Simulation summary

ωB97X-D3(BJ) predicts that the entrance-channel complex of the gas-phase WCl5 + SiH(OSiH3)3 → WHCl4 + SiCl(OSiH3)3 reaction (doublet; second reactant: a molecular model of a hydride; surface modeled: silica) has a scissile W–Cl bond distance of 2.33 angstrom, a Mayer bond order of the reaction's scissile W–Cl bond of 1.00, a scissile Si–H bond distance of 1.46 angstrom, a Mayer bond order of the reaction's scissile Si–H bond of 0.99, a tungsten–hydrogen distance for the bond that the reaction forms of 3.50 angstrom and a Mayer bond order of the new W–H bond made by the reaction of 0.00.
HSE06 on r2SCAN geometries predicts that nitrogen-doped 4H-SiC (P6_3mc) with [N_C] = 7.6×10²⁰ cm⁻³ (1.56% of that sublattice) (periodic array of neutral dopants, site beside 4 Si (quasi-cubic), at the undoped r2SCAN lattice, site symmetry 3m, no spin-orbit coupling) (remark: this method missed its lab check; another form is close in energy, and other methods may prefer it; the Fermi level is uncertain) has an E_F relative to the VB edge of 3.351 eV.
r2SCAN+rVV10 predicts that Y-doped tetragonal (P42/nmc) HfO2 with Y on 6.25% of cation sites and compensating vacancies on 1.56% of O sites (clamped to the polar phase's (111) plane at 0% biaxial strain, in its own lowest orientation, one quasi-random Hf30Y2O63 cell) (remark: the tetragonal cell is distorted, and is tetragonal only on average) has a Q_Bader(Y), mean of 2.26 e, a Q_Bader(Hf), mean of 2.73 e and a Q_Bader(O), mean of -1.37 e.
harmonic transition-state theory on RPBE//rev-vdW-DF2 predicts that the H-transfer step from adsorbed CH3CH2CHC to the Ru(10-11) surface, CH3CH2CHC* → CH3CHCHC* + H* has a log₁₀ of the forward rate constant k_f (s⁻¹) at 200 °C of 10.1, a log₁₀ of the forward rate constant k_f (s⁻¹) at 300 °C of 10.6, a log₁₀ of the forward rate constant k_f (s⁻¹) at 400 °C of 10.9 and a common logarithm of the rate constant of the back reaction in s⁻¹ per site, at 300 °C and unit coverages of 7.0.
LAK on r2SCAN geometries gives an O atom (neighbours Ga at 1.98 Å (which has 5 O), Ga at 2.03 Å (4 O), In at 2.23 Å (7 O), In at 2.27 Å (5 O); 2.59 Å from the defect) at an O vacancy (charge +1; the missing O was bonded to 3 Ga; nearest metals Ga at 1.8 Å, Ga at 2.0 Å, Ga at 2.2 Å, In at 3.3 Å and Ga at 3.4 Å) in amorphous In-Ga oxide (In:Ga = 1:2) (remark: not checked against measurements; a learned potential made the glass; this form is never the stable one in HSE06) a one-third of the trace of the ¹⁷O hyperfine tensor of -62.9 MHz, a ¹⁷O hyperfine tensor eigenvalue closest to zero of -49.0 MHz, a ¹⁷O hyperfine coupling A_yy (intermediate-magnitude principal value) of -49.4 MHz and a largest-magnitude principal component of the oxygen-17 hyperfine interaction of -90.2 MHz.
r2SCAN on r2SCAN+rVV10 geometries gives an F atom (in F4S, which has no bond to the surface; bonded to S; F-S 1.56 Å; one of 2 alike) of reacted SF6 (split into F4S (with no bond to the surface) and 2 × F (on Si)) on H/Si0.5Ge0.5(100)-(2×1) with two H per dimer, one on each atom (coverage 0.82 per nm²) (remark: one random arrangement of the alloy; other products may be lower; less sure, as electrons probably drifted into a level that the hole pulls down; a charge-transfer final state, so the main line may lie higher) an atoms-in-molecules (AIM) charge on F with the core vacancy present and its charge counted of 0.03 e and a ΔN_Bader of the adsorbate (core-hole state minus ground state, overestimates charge transfer) of 0.41.
transition-state theory on ωB97M-V//r2SCAN+rVV10 predicts that the reaction O-H* + Ge2H6 → O-GeH2(GeH3)* + H2 on amorphous SiO2 film surface with an areal OH density of 4.1/nm² (1.45 nm² cell, gas at 10 Pa) (remark: r2SCAN+rVV10 missed its lab check on sticking probabilities; one patch of a glass that a learned potential made; the slab has a lower form) has a log10 of the net rate per site in s⁻¹ at 150 °C, ignoring competing reactions of -15.1, a log10 of the net rate per site in s⁻¹ at 250 °C, ignoring competing reactions of -12.3, a log10 of the net rate per site in s⁻¹ at 350 °C, ignoring competing reactions of -10.3 and a log10 of the net rate per site in s⁻¹ at 450 °C, ignoring competing reactions of -8.8.
r2SCAN-D4//ωB97X-D3(BJ) gives the appearance of F⁺ from gaseous NiOF under electron impact (co-products: NiO + 2 e⁻) (remark: not checked against measurements; the double hybrid and the other functionals disagree) a thermochemical threshold E_th(0 K) of 22.24 eV.
RPBE//rev-vdW-DF2 gives the reaction TiNF* + H* → TiN* + HF* on N/Ti-terminated TiN(100) (remark: freeing the products takes more than this barrier; a reactant or product has no intact minimum) an activation energy relative to the separately adsorbed reactants of 1.79 eV.
DFT-HSE06 gives Ni replacing Ga (NiGa) in β-Ga2O3 (charge 0, spin 1/2, on the Ga site with 6 O at a mean 2.00 Å, about C1 symmetry, nucleus: Ni with 6 O at 1.89 to 2.12 Å, part of the defect and with the most spin) (remark: transition-metal guests' couplings missed their lab check; the orbital term is left out, and may be large) a dipolar hyperfine parameter T for ⁶¹Ni (A_∥ = A_iso + 2T) of -72.2 MHz.
r2SCAN+rVV10 gives an inhibitor layer of aniline (bound by aniline → C6H6N* + ½ H2) on bare W(110) (1.48 nm² cell) (remark: this method missed its lab check on layers' densities and losses; the full layer's count is a toss-up) a coverage at saturation, defined by site exhaustion or by further molecules gaining over 2.0 eV less than the first of 2.7 molecules per nm².
r2SCAN+rVV10//rev-vdW-DF2 predicts that the reaction Mo(CH3C(CH2)(CH3)N)((CH3)3CN)(N(CH3)2)2* → Mo((CH3)3CN)(N(CH3)2)2* + CH3C(CH2)(CH3)N* on Mo(111) (remark: this method puts whole depositions too far uphill) has an energy of reaction with all species adsorbed separately of -1.55 eV.